First-principles data

rutile (titanium(IV) oxide), Ti vacancy defect, charge -1, spin 1/2, about C1 symmetry, nucleus: Ti with 6 O at 1.80 to 2.24 Å, 2.24 Å from the atom with the most spin by r2SCAN on HSE06 geometries (remark: this charge is never the stable one; the state is in doubt; in a test radical the isotropic part was over 25% off the all-electron value) => A_iso(⁴⁷Ti) 1.14 MHz, dipolar hyperfine constant T for ⁴⁷Ti (A∥ = a_iso + 2T) -0.40 MHz